Computed values

formula & space group & case & theory & result & experimental value \\
\hline
Ba7AgAl17Se32 & P1 & - & r²SCAN & D_calc 4.07 g/cm3; energy relative to the most stable decomposition products 30 meV atom⁻¹; atomisation energy per atom 4.20 eV/atom & - \\
Sc5Th2Zr3C2N8 & Cm & - & r²SCAN & D_calc 6.92 g/cm3; energy relative to the most stable decomposition products 108 meV atom⁻¹; atomisation energy per atom 6.88 eV/atom; total DOS at the Fermi energy 0.20 per eV per atom & - \\
Ag2ZnSiTe4 & I-42m & - & r²SCAN+rVV10 & D_calc 5.77 g/cm3; energy relative to the most stable decomposition products 33 meV atom⁻¹; atomisation energy per atom 3.00 eV/atom & - \\
Y16AlSi11 & P-4 & - & r²SCAN & D_calc 4.26 g/cm3; energy relative to the most stable decomposition products 39 meV atom⁻¹; atomisation energy per atom 5.09 eV/atom; total DOS at the Fermi energy 0.28 per eV per atom & - \\
La2IrI2 & Amm2 & no spin & r²SCAN & D_calc 5.92 g/cm3; atomisation energy per atom 4.74 eV/atom; total DOS at the Fermi energy 0.488 per eV per atom & - \\
Ca2BeN2 & I4/mmm & - & r²SCAN & D_calc 2.69 g/cm3; energy relative to the most stable decomposition products -31 meV atom⁻¹; atomisation energy per atom 4.65 eV/atom & - \\
Hg2(HF)(OH)2F2 & P2_1 & - & r²SCAN+rVV10 & D_calc 7.00 g/cm3; energy relative to the most stable decomposition products 20 meV atom⁻¹; atomisation energy per atom 2.95 eV/atom & - \\
Ba3BiO5 & P4/m & - & r²SCAN+rVV10 & D_calc 6.77 g/cm3; energy relative to the most stable decomposition products 41 meV atom⁻¹; atomisation energy per atom 4.96 eV/atom & - \\
BiAsO3 & P2_12_12_1 & - & r²SCAN & D_calc 7.20 g/cm3; energy relative to the most stable decomposition products 51 meV atom⁻¹; atomisation energy per atom 4.03 eV/atom & - \\
CsIr4Si4 & Cmmm & - & r²SCAN & D_calc 6.85 g/cm3; atomisation energy per atom 5.62 eV/atom; total DOS at the Fermi energy 0.439 per eV per atom & - \\
EuZrSi2O7 & C2 & - & r²SCAN & D_calc 4.82 g/cm3; energy relative to the most stable decomposition products 18 meV atom⁻¹; atomisation energy per atom 6.66 eV/atom & - \\
CuZnBeGaS4 & P2221 & - & r²SCAN+rVV10 & D_calc 3.98 g/cm3; energy relative to the most stable decomposition products 11 meV atom⁻¹; atomisation energy per atom 4.03 eV/atom & - \\
KCuTeO5 & P2_1/m & - & r²SCAN+rVV10 & D_calc 4.29 g/cm3; energy relative to the most stable decomposition products 4 meV atom⁻¹; atomisation energy per atom 3.92 eV/atom & - \\
Ca2GeO4 & Pnma & - & r²SCAN & D_calc 3.56 g/cm3; energy relative to the most stable decomposition products -34 meV atom⁻¹; atomisation energy per atom 5.55 eV/atom & density 3.53 g/cm³ (γ, olivine type) \\
TlTaS2 & P6_3/mmc & - & r²SCAN+rVV10 & D_calc 9.03 g/cm3; energy relative to the most stable decomposition products 13 meV atom⁻¹; atomisation energy per atom 5.23 eV/atom; total DOS at the Fermi energy 0.44 per eV per atom & - \\
Ca3TeO6 & R3 & - & r²SCAN & D_calc 4.28 g/cm3; energy relative to the most stable decomposition products 32 meV atom⁻¹; atomisation energy per atom 5.15 eV/atom & - \\
Li3N & P6_3/m & - & r²SCAN & D_calc 1.40 g/cm3; energy relative to the most stable decomposition products 39 meV atom⁻¹; atomisation energy per atom 2.79 eV/atom & Li3N (P6/mmm): density 1.27 g/cm³ \\
antiperovskite Ti3TlC & - & - & r²SCAN & D_calc 7.83 g/cm3; energy relative to the most stable decomposition products 15 meV atom⁻¹; atomisation energy per atom 5.28 eV/atom; total DOS at the Fermi energy 0.58 per eV per atom & - \\
LaIr3 & R-3m & - & r²SCAN & D_calc 16.02 g/cm3; energy relative to the most stable decomposition products 4 meV atom⁻¹; atomisation energy per atom 6.91 eV/atom; total DOS at the Fermi energy 0.81 per eV per atom & - \\
BaO & P6_3/mmc & - & r²SCAN & D_calc 5.12 g/cm3; energy relative to the most stable decomposition products 42 meV atom⁻¹; atomisation energy per atom 5.16 eV/atom & BaO (Fm-3m): cohesive energy 983 kJ/mol, or 5.09 eV per atom (298.15 K, enthalpy of atomisation at 298 K); BaO (rock salt, Fm-3m): density 5.992 g/cm³ (298 K, X-ray density) \\
wurtzite AlSb & - & - & r²SCAN+rVV10 & D_calc 4.23 g/cm3; atomisation energy per atom 3.50 eV/atom & AlSb (zincblende, F-43m): density 4.25 g/cm³, cohesive energy 165 kcal/mol \\
Y2Cu3O6 & C2/m & - & r²SCAN+U & D_calc 5.96 g/cm3; energy relative to the most stable decomposition products 98 meV atom⁻¹ & - \\
Zr2CCl2 & P-3m1 & - & r²SCAN & D_calc 4.63 g/cm3; atomisation energy per atom 6.06 eV/atom; total DOS at the Fermi energy 0.279 per eV per atom & - \\
IrOsSbTeSeS & P2_1 & - & r²SCAN+rVV10 & D_calc 10.73 g/cm3; energy relative to the most stable decomposition products 86 meV atom⁻¹; atomisation energy per atom 4.91 eV/atom & - \\